## Nb(110) with a terrace Br coverage of 0.8 nm⁻², etch step *NbBr2 + *Br → NbBr3(g) (the Nb is an adatom, and takes Br from the terrace), cell area 1.23 nm²
r²SCAN+rVV10 results
remark: not checked against measurements
ΔE_rxn before desorption of the products: 0.41 eV

## penetration of atomic phosphorus into the silicon-terminated (011) surface of IrSi, axes b < a < c, 1.3 P atoms/nm², from its most stable site on the surface to that up to 2.15 Å deep
rev-vdW-DF2 results
remark: not checked against measurements; a lower route may have been missed; the saddle leads to a state with a displaced host atom
overall activation barrier Ea (not ZPE-corrected): 2.45 eV
ΔE_ZPE (transition state minus initial state): 0.01 eV
pre-exponential factor at 300 °C: 2.6e+12 s⁻¹

## wurtzite gallium nitride, Cd_Ga–Fe_Ga, charge -1, spin 5/2, about Cs symmetry, nucleus: Ga with 4 N at 1.94 to 1.95 Å, 3.17 Å from the atom with the most spin, mean of 2 alike, the higher in isotropic coupling's size of 2 such
r²SCAN on HSE06 geometries results
e²qQ/h for ⁶⁹Ga: 1.50 MHz
Voronoi atomic spin population ρ: 0.009 electrons

## zirconium silicate [I41/amd], Al_Si center, charge 0, spin 1/2, about Cs symmetry, nucleus: Si with 4 O at 1.62 to 1.63 Å, 3.55 Å from the atom with the most spin, mean of 2 alike
HSE06 results
remark: a lower, rearranged state exists; the isotropic part lacks core polarization
²⁹Si principal hyperfine coupling constant (smallest in magnitude): 0.45 MHz
²⁹Si A-tensor principal component of second-largest magnitude: 1.37 MHz
²⁹Si principal hyperfine coupling constant of largest magnitude: 1.43 MHz

## one Au atom adsorbed on the Al(111) slab with an applied equibiaxial tensile strain of 3%
transition-state theory on RPBE with r²SCAN+rVV10's prefactor results
remark: not checked against measurements; the prefactor is assumed, and may be tenfold off
per-path rate constant for adatom exchange with a surface atom at 25 °C: 2.5e+06 s⁻¹
per-path rate constant for adatom exchange with a surface atom at 100 °C: 3.6e+07 s⁻¹
per-path rate constant for adatom exchange with a surface atom at 250 °C: 7.6e+08 s⁻¹
per-path rate constant for adatom exchange with a surface atom at 400 °C: 4.2e+09 s⁻¹

## amorphous SiO2 with a surface F coverage of 4.1 nm⁻², etch step (*O)2SiF2 + CH3F(g) → (*O)SiF3 + *OCH3 (CH3F breaking the Si-O back bond; once the site has reacted with 1 HF), cleavage of the 1.60 Å bond of the Si initially coordinated by F at 1.56 and 1.57 Å and O at 1.60 and 1.60 Å, cell area 1.45 nm²
r²SCAN+rVV10 results
remark: not checked against measurements; one patch of a glass that a learned potential made; one site of one small amorphous model; the surface is metastable, as it has a lower form
adsorption energy ΔE_ads of the unreacted species (more negative = more strongly bound): -0.35 eV
reaction energy from separated reactants to product: -0.52 eV

## trimolybdenum silicide [Pm-3n], Pt_Mo center
optB86b-vdW on r²SCAN geometries results
remark: not checked against measurements
heat of solution of platinum (references: bulk Pt and bulk Mo): 1.24 eV

## clean C54 TiSi2(001) surface, C atom (in C5H5Co; bonded to H, 2 C and Co; one of 5 alike) of reacted CoCp(CO)2 (split into C5H5Co (on Si and Ti), CO (on Ti) and CO (on Si and Ti)), θ = 0.64 nm⁻²
r²SCAN ΔSCF on r²SCAN+rVV10 geometries results
remark: not checked against measurements; the thin slab distorts; the surface is metastable, as it has a lower form; other products may be lower
initial-state part of the C 1s shift (relative to C bonded to H, 2 C and Co in gaseous CoCp(CO)2, after adding the adsorbate-free surface's work function): -0.42 eV

## In-Ga-Zn oxide (amorphous, 3:2:1 metal atomic ratio), Ga atom (neighbours O at 1.85, 1.89, 1.97 and 2.18 Å; H at 1.67 Å; nearest metal In at 3.05 Å; 1.67 Å from the defect) at an O vacancy holding one H (charge +1; as H on metal; the missing O was bonded to 1 In, 1 Ga and 1 Zn; nearest metals Ga at 1.7 Å, In at 2.0 Å, Zn at 3.2 Å, Ga at 3.2 Å and In at 3.7 Å)
r²SCAN results
remark: not checked against measurements; a learned potential made the glass; includes a lasting rearrangement of the glass; without the cell's charged background, about 0.2 eV higher per unit of positive charge; with the core hole its sign may differ
initial-state Ga 1s core-level binding energy shift relative to the Ga average in the defect-free film: 0.49 eV
defect-induced initial-state shift in the Ga 1s binding energy of the same atom: 0.66 eV

## interstitial-type O defect near the boundary of non-crystalline HfO2 on non-crystalline InGa3Zn2O8, a-HfO2 at 0.0 Å from interface 2, charge state +2: 2 O, charge state -2: 2 Hf + 1 In + 1 Zn
HISS results
remark: one site in one model; the defect moves or rebonds away from this site; its depth differs with its charge; the same calculation in HSE06 missed its lab check
Fermi level above the amorphous InGa3Zn2O8 VBM at which charge states +1 and 0 have equal formation energy: 1.57 eV

## amorphous Ga-Zn oxide (Ga:Zn = 2:1), Ga atom (bonded to 4 O; to 5 O without the defect; 3.65 Å from the defect) at interstitial H (charge -1; as H on metal; nearest metals Ga at 1.6 Å, Ga at 2.7 Å, Zn at 3.0 Å, Zn at 3.0 Å and Ga at 3.1 Å)
HSE06 on r²SCAN geometries results
remark: such values missed their lab check; a learned potential made the glass; usually not the lowest form at this charge
⁷¹Ga quadrupolar coupling constant C_Q: -9.1 MHz

## amorphous GeO2, reaction Ge-O + HBr → Ge-Br + H-O of one molecule with one Ge-O bond, at one 1.75 Å bond picked as typical, with the attacked Ge bonded to 4 O, and the leaving O to 2 Ge at an angle of 135° to the bond
r²SCAN+rVV10 results
remark: a learned potential made the glass; the highest of 2 saddles; the attacked bond doesn't fully break
calculated band gap Eg at Γ for the transition structure: 3.42 eV

## intermediate of the gas-phase oxidative addition Rh(MeCp) + PH3 → RhH(MeCp)(PH2), triplet, both the breaking and the forming bonds present
ωB97M-V//ωB97X-D3(BJ) results
remark: not checked against measurements
H(298 K) − ΣH(free reactants, 298 K): -102.9 kJ mol⁻¹

## the reaction Al(iPr-amd)(CH3)2* → Al(iPr-amd)(CH3)* + CH3* on Al/Cu-terminated θ-CuAl2(101), iPr-amd: N,N'-diisopropylacetamidinate
r²SCAN+rVV10//rev-vdW-DF2 results
remark: this method puts whole depositions too far uphill
ΔE_rxn (species adsorbed separately): -0.75 eV

## bare RuO2(110), ordered monolayer of the sulfonic acid C8H18O3S (R-SO3H → RSO3* + H*, R = octyl, H* on a surface anion), 2.55 molecules per nm², 1 per cell
BEEF-vdW on rev-vdW-DF2 geometries results
remark: not checked against measurements; r2SCAN+rVV10's magnetism here may be an artefact
surface work function prior to functionalisation: 5.78 eV

## rhodium aluminide [Pm-3m], solute Re atoms, Δμi ≤ 0 and vacancy E_f ≥ 0 as the only bounds on the rich limits, no limits from other compounds
optB86b-vdW on r²SCAN geometries results
remark: the same calculation in r2SCAN missed its lab check
Rh-rich equilibrium activation enthalpy of diffusion via V_Rh, with its most stable site as the zero of energy: 6.09 eV
equilibrium activation energy Q for diffusion via Al vacancies in the Rh-rich limit, measured from its lowest-energy site: 3.84 eV
equilibrium activation energy Q for diffusion via Rh vacancies in the Al-rich limit, measured from its lowest-energy site: 4.36 eV
Al-rich equilibrium activation enthalpy of diffusion via V_Al, with its most stable site as the zero of energy: 9.03 eV

## 4H-SiC [P63mc], As on Si's site next to Cl on C's site, on the hexagonal site of Si and the quasi-cubic site of C, net spin 0 μB at charge +2 and 1 μB at charge +1, in a metastable form at charge +1
r²SCAN + one-dimensional multiphonon theory with HSE06 coupling results
remark: other routes probably dominate; such values missed their lab check badly, and real capture can be far faster
hole capture cross section by direct multiphonon emission at 300 K for the defect in charge state +1: 1.8e-24 cm²

## ordered AlSb0.125As0.875 [F-43m], Ru_i center, ordered phase of the alloy
r²SCAN with HSE06 band edges results
remark: a lower state may be missing; such peaks were too low in GaN
vertical emission energy for radiative hole capture by the 0 state: 0.75 eV

## a-HfO2 (6.7 OH/nm²), band of the O-H stretch of OH bonded to two Hf (the higher in wavenumber of 2 such; one mode per cell) at the reacting site before the step O-H* + O-HfCl3* → (O)2HfCl2* + HCl (earlier: HfCl4 binds at O-H and loses Cl as HCl), simulation cell of 1.2 nm²
PBEsol results
remark: one small patch, and a learned potential made the glass
mean bond length ⟨r⟩ of the stretching bonds: 0.972 angstrom

## thermal ALD of Ir on Ir(211) from Ir(EtCp)(chd), then NH3, doses: 10 Pa for 2 s then 100 Pa for 10 s, with 5 s purges, chd: 1,3-cyclohexadiene
a mean-field microkinetic model on RPBE//rev-vdW-DF2 (worse than guessing on published processes) results
remark: this model missed its lab check; every site acts as a step edge in the model; the precursor already loosens a ligand as it lands; the model has no sink for the precursor's carbon, so any that stays limits growth; unlimited, CVD-like growth from an endless supply of gas
net Ir deposition per ALD cycle at 200 °C: 12 atoms/nm²

## gallium phosphide [F-43m], S substituting for P at the Ga core of the Lomer edge dislocation, Burgers vector 1/2⟨110⟩, line along ⟨110⟩, glide plane (001), core structure: 5/7 ring, one defect per 15.4 Å of line
r²SCAN results
remark: this method missed its lab check in Si; includes the potential of a charged line, which depends on the cell; the crystal between the cell's cores is strongly sheared
Eb to the dislocation (q = +1, Eb > 0 attractive): 0.98 eV

## gaseous MoCl5(py)⁺, singlet, cation of: pentachloro(pyridine)molybdenum
ωB97X-D3(BJ) results
zero point energy (ZPE): 2.728 eV

## AbC BaC-stacked antiparallel heterobilayer of MgCl2 on SnS2, atomic planes listed from the bottom, A/B/C for anions, layers strained to share one in-plane unit cell
HSE06 on r²SCAN+rVV10 geometries results
remark: not checked against measurements
calculated Eg: 2.45 eV

## reaction chd* → cyclo[CH2CHCHCHCHCH]* + H* on Ru(0001) precovered with 3.1 Me-amd per nm², 1.59 nm² cell, Me-amd: N,N'-dimethylacetamidinate, chd: 1,3-cyclohexadiene
harmonic transition-state theory on optB88-vdW//rev-vdW-DF2 results
remark: the same calculation in rev-vdW-DF2 missed its lab check on clean surfaces' barriers; may be too fast, as any rise to the separated fragments isn't counted
log10(k1/s⁻¹), forward step, T = 200 °C: 0.6
log10(k1/s⁻¹), forward step, T = 300 °C: 2.2
log10(k1/s⁻¹), forward step, T = 400 °C: 3.3